Simulation summary

Ca4MgSn3 (C2/c), neutral Ca-on-Sn antisite (Ca(Sn)) (next to 8 Ca and 2 Sn), 32-atom supercell, referenced to the pure elements by HSE06 (remark: doubtful: it includes the strain energy of another functional's geometry) -> formation energy 1.45 eV
CaPb4S5 (I4/m), neutral Ca-on-Pb antisite (Ca(Pb)), 40-atom supercell, referenced to the pure elements by r2SCAN -> formation energy -3.47 eV
Sr2Cu3Se2O2 (I4/mmm), neutral Se vacancy (V(Se)), 36-atom supercell, referenced to the pure elements by PBEsol (remark: doubtful: a missing or small moment may come from starting with too little spin, or none) -> formation energy 2.77 eV
Ca3Mg4 (P6_3/m), neutral Ca self-interstitial (Ca(i)), 28-atom cell, Mg-rich growth conditions by AM05 (remark: doubtful: it includes the strain energy of another functional's geometry) -> formation energy 1.01 eV